Calculated properties

crystalline HfTiC2 gate on a-HfO2 by r2SCAN with HSE06 band edges (remark: a learned potential made the glass; doubtful) => φ_Bp 3.192 eV
film of Au(001) on WO2(111) by r2SCAN+rVV10 => reversible work per unit area to separate the interface into two free surfaces 1.45 J/m^2, work of adhesion (limited to the metal's work of cohesion) 1.45 J/m^2, contact angle 88 degrees, equilibrium interfacial distance d_0 2.10 Å
LiGa(110)/ScPtSb(110) stack by r2SCAN+rVV10 => closest atomic contact across the interface 2.57 Å, interface dipole 0.31 eV
ZrNi3(10-11)/Th3N4(0001) stack by r2SCAN+rVV10 => closest atomic contact across the interface 1.93 Å, interface dipole 1.26 eV
ZnGa2O4(100)/Ir(100) stack by r2SCAN+rVV10 (remark: this method missed its lab check) => zero-frequency relative permittivity of the film's bulk crystal in the out-of-plane direction 10.5, optical dielectric constant of the film's bulk crystal along the film normal 3.87
CaAl4O7(100)/NiF2(101) junction by r2SCAN+rVV10 with HSE06 band edges => valence band offset of CaAl4O7 with respect to NiF2 0.37 eV, conduction band offset of CaAl4O7 with respect to NiF2 0.26 eV
S in place of Si at the interface of SiO2 on Si(001), rough model, 1.69×10¹⁴ per cm² by r²SCAN (remark: another sort of site lies lower; energies inside the oxide are probably several eV too high; a lone dopant may differ; an idealized interface; this method failed its lab check) => dopant energy on the Si sublattice deep inside SiO2, relative to the primary interface site 8.64 eV
LaAl0.75Sc0.25O3/K0.5Na0.5TaO3 heterojunction on LaAl0.75Sc0.25O3(001) by a dielectric-dependent hybrid+SOC (remark: this method failed a lab check: barrier for electrons) => conduction band offset of K0.5Na0.5TaO3 with respect to LaAl0.75Sc0.25O3 -2.011 eV
Cr(110)/PdS2 monolayer by r2SCAN+rVV10 (remark: the sheet didn't stay whole) => work per unit area to rigidly separate the interface 6.035 J/m^2, monolayer–substrate separation 1.70 Å, WF of the contact 4.995 eV, vacuum level shift on adding the 2D layer 0.383 eV
Co(0001) on BaWO4(001) (scheelite structure) by r2SCAN+rVV10 with HSE06 band edges => φ_Bn 2.01 eV
film of La(111) on Hf-terminated SrHfO3(010) by r2SCAN+rVV10 (remark: this method failed a lab check: a work of adhesion's change between two substrates) => reversible work per unit area to separate the interface into two free surfaces 1.79 J/m^2, work of adhesion (limited to the metal's work of cohesion) 1.70 J/m^2, contact angle 0 degrees
MgSe(100)/PbBr2(001) junction by r2SCAN+rVV10 with HSE06 band edges => valence band offset of MgSe with respect to PbBr2 1.51 eV
Pm-3m NdCd(110) on I41/amd SrCu2O2(100) by r2SCAN+rVV10 (remark: this method failed a lab check: work of separation) => work per unit area to separate the interface into two free surfaces 1.57 J/m^2
CdSSe (56.25% Se)/AlSb heterojunction on GaSb(110) by HSE06+SOC => valence band offset of CdS0.4375Se0.5625 with respect to AlSb -1.393 eV, calculated bandgap of CdS0.4375Se0.5625 1.520 eV, calculated bandgap of AlSb 1.433 eV
MgSSe (43.75% Se)/ZnSeTe (50% Te) heterojunction on MgS0.5625Se0.4375(001) by HSE06+SOC => conduction band offset of ZnSe0.5Te0.5 with respect to MgS0.5625Se0.4375 -0.152 eV, valence band offset of MgS0.5625Se0.4375 with respect to ZnSe0.5Te0.5 -1.801 eV, calculated bandgap of MgS0.5625Se0.4375 3.895 eV, calculated bandgap of ZnSe0.5Te0.5 1.942 eV
PtCoO2(0001)/LaRu2(111) stack by r2SCAN+rVV10 => work per unit area to separate the interface into two free surfaces 4.38 J/m^2, closest atomic contact across the interface 2.58 Å, contact potential difference 2.83 eV
amorphous SiO2/largely crystalline HfO2 with an oxide layer of 75% Al and 25% Sn by r2SCAN with HSE06's opening (remark: a learned potential made the glass) => calculated slab band gap 3.981 eV
Mo0.5W0.5Te2/PtSeTe vdW heterojunction by r2SCAN+rVV10 => E_b 15.70 meV/Å², interlayer distance d 3.866 Å, interface dipole -0.075 eV
Mg_Ga substitutional defect at the interface between Pt(311) and GaN(10-10), 2.02×10¹⁴ per cm² by r²SCAN (remark: an idealized interface; this method failed its lab check on Si and Ge) => dopant energy on the Ga sublattice deep inside GaN, relative to the primary interface site 1.33 eV, ΔE (replacing Ga in GaN atomic layer 6, with respect to the main interface site) 1.16 eV, energy relative to the main interface site (Ga site, third atomic layer of GaN) 0.76 eV, energy change on moving the impurity from the main interface site to the Ga site in the second atomic layer of GaN 0.37 eV, relative energy when substituting for Ga in the first GaN atomic layer (main interface site = 0) 0.00 eV
MgAl2O4(111)/LaBO3(011) stack by r2SCAN+rVV10 => work per unit area to separate the interface into two free surfaces 2.81 J/m^2, closest atomic contact across the interface 1.75 Å, interface dipole -0.56 eV
AlInAs2(100) [zincblende (110)]/CdGeAs2(110) junction by r2SCAN+rVV10 with dielectric-dependent hybrid r2SCAN band edges (remark: not checked against measurements) => valence band offset of AlInAs2 with respect to CdGeAs2 -0.27 eV, conduction band offset of AlInAs2 with respect to CdGeAs2 0.87 eV
Mg(0001) on RuO2(110) (rutile structure) by r2SCAN+rVV10 => equilibrium interfacial distance d_0 0.86 Å
AlGaAs (31.25% Al)/AlAs heterojunction on AlAs(001) by HSE06+SOC => conduction band offset of AlAs with respect to Al0.3125Ga0.6875As -0.116 eV, valence band offset of Al0.3125Ga0.6875As with respect to AlAs 0.417 eV, calculated bandgap of Al0.3125Ga0.6875As 1.691 eV, calculated bandgap of AlAs 1.992 eV
bilayer of AgGaP2Se6 by r2SCAN+rVV10 => out-of-plane interlayer stiffness 45.3 GPa/nm, interlayer shear force constant per unit area 13.4 GPa/nm, interlayer distance between facing atomic planes 3.292 Å
Pm-3m PrCd(111) on C2/c Nb2O5(100) by r2SCAN+rVV10 (remark: this method failed a lab check: work of separation) => work per unit area to separate the interface into two free surfaces 1.90 J/m^2
Se in place of Ge at the interface of NiGe(101) on Ge(111), 0.9×10¹⁴ per cm² by r²SCAN (remark: the reference site may not be converged; an idealized interface; this method failed its lab check) => segregation energy relative to bulk germanium -2.68 eV, segregation energy E_seg from the NiGe interior -1.54 eV
Pd3Ti on amorphous HfO2 by r2SCAN with HSE06 band edges (remark: a learned potential made the glass; doubtful) => φ_Bp 3.633 eV
Na2S5(110)/BAs(110) junction by r2SCAN+rVV10 with HSE06 band edges => valence band offset of Na2S5 with respect to BAs -0.59 eV, conduction band offset of Na2S5 with respect to BAs 0.44 eV
a-La0.6Si0.4O1.46N0.16/4H-SiC gate stack by dielectric-dependent PBE0 (remark: a learned potential made the glass) => calculated E_g (insulator) 5.354 eV
cubic TaN(100)/ferroelectric orthorhombic HfO2(100) stack by r2SCAN+rVV10 (remark: this method failed a lab check: work of separation) => work per unit area to separate the interface into two free surfaces 2.46 J/m^2
C in place of Si at the interface of NiSi2(110) on Si(110), 1.59×10¹⁴ per cm² by HSE06 (remark: another sort of site lies lower; an idealized interface; the same calculation in r2SCAN failed its lab check) => energy of the substitutional solute deep inside the Si region, relative to the primary interface site 0.30 eV, energy for Si-site substitution in the third atomic layer of Si with respect to the main interfacial site 0.20 eV, energy for Si-site substitution in the second atomic layer of Si with respect to the main interfacial site 0.00 eV, dopant energy on the Si sublattice deep inside NiSi2, relative to the primary interface site 2.95 eV
PtSe2(0001)/Ag2O(110) stack by r2SCAN+rVV10 => closest atomic contact across the interface 2.53 Å, interface dipole -0.11 eV